{"compound": "clean (110) surface of molybdenum", "system": "full inhibitor layer of ethanol (bound by EtOH → C2H5O* + ½ H2), 1.54 nm² cell, 5.9 molecules per nm²", "method": "optB88-vdW//r²SCAN+rVV10", "remark": "r2SCAN+rVV10 missed its lab check on layers' densities and losses", "average energy change of the reaction per molecule [eV]": -1.66, "reaction energy for refilling the vacancy left by the most weakly bound molecule [eV]": -1.03}
{"compound": "amorphous SiO2 film surface with an areal OH density of 4.1/nm²", "system": "full inhibitor layer of trimethoxy(propyl)silane (bound by Si(nPr)(OMe)3 + H* → SiC5H13O2* + CH4O), 1.45 nm² cell, 2.8 molecules per nm²", "method": "r²SCAN+rVV10", "remark": "this method missed its lab check on layers' densities and losses; one patch of a glass that a learned potential made; the slab has a lower form; this layer may not form", "average energy change of the reaction per molecule [eV]": -0.68, "reaction energy for refilling the vacancy left by the most weakly bound molecule [eV]": -0.71}
{"compound": "bare TiN(100)", "system": "full inhibitor layer of (diethylamino)trimethylsilane (bound by SiMe3(NEt2) → SiC7H18N* + ½ H2), 1.78 nm² cell, 1.7 molecules per nm²", "method": "RPBE//r²SCAN+rVV10", "remark": "r2SCAN+rVV10 missed its lab check on layers' densities and losses; this layer may not form", "average energy change of the reaction per molecule [eV]": 1.65, "reaction energy for refilling the vacancy left by the most weakly bound molecule [eV]": 2.00}
{"compound": "amorphous HfO2 film surface with an areal OH density of 6.7/nm²", "system": "full inhibitor layer of butyl(dimethylamino)dimethylsilane (bound by SiMe2(nBu)(NMe2) + H* → SiC6H15* + C2H7N), 1.19 nm² cell, 2.5 molecules per nm²", "method": "optB88-vdW//r²SCAN+rVV10", "remark": "r2SCAN+rVV10 missed its lab check on layers' densities and losses; one patch of a glass that a learned potential made", "average energy change of the reaction per molecule [eV]": -1.28, "reaction energy for refilling the vacancy left by the most weakly bound molecule [eV]": -1.13}
{"compound": "clean (110) surface of tungsten", "system": "full inhibitor layer of 1-hexene (bound by BuCHCH2 → C6H11* + ½ H2), 1.48 nm² cell, 3.4 molecules per nm²", "method": "optB88-vdW//r²SCAN+rVV10", "remark": "r2SCAN+rVV10 missed its lab check on layers' densities and losses", "average energy change of the reaction per molecule [eV]": -1.44, "reaction energy for refilling the vacancy left by the most weakly bound molecule [eV]": -0.52}
{"compound": "clean (0001) surface of ruthenium", "system": "full inhibitor layer of 1-octanethiol (bound by OctSH → C8H17S* + ½ H2), 1.57 nm² cell, 5.7 molecules per nm²", "method": "optB88-vdW//r²SCAN+rVV10", "remark": "r2SCAN+rVV10 missed its lab check on layers' densities and losses", "average energy change of the reaction per molecule [eV]": -2.73, "reaction energy for refilling the vacancy left by the most weakly bound molecule [eV]": -3.12}
{"compound": "hydroxylated monoclinic ZrO2 (-111) surface with a bridging OH density of 4.5 nm⁻²", "system": "full inhibitor layer of aniline (bound by aniline + OH* → C6H6N* + H2O), 1.33 nm² cell, 2.3 molecules per nm²", "method": "rev-vdW-DF2//r²SCAN+rVV10", "remark": "r2SCAN+rVV10 missed its lab check on layers' densities and losses", "average energy change of the reaction per molecule [eV]": 0.07, "reaction energy for refilling the vacancy left by the most weakly bound molecule [eV]": 0.05}
{"compound": "amorphous Al2O3 film surface with an areal OH density of 7.2/nm²", "system": "full inhibitor layer of dichlorodimethylsilane (bound by SiMe2Cl2 + H* → SiC2H6Cl* + HCl), 1.11 nm² cell, 3.6 molecules per nm²", "method": "ωB97M-V//r²SCAN+rVV10", "remark": "r2SCAN+rVV10 missed its lab check on layers' densities and losses; one patch of a glass that a learned potential made; the slab has a lower form", "average energy change of the reaction per molecule [eV]": -0.55, "reaction energy for refilling the vacancy left by the most weakly bound molecule [eV]": -0.15}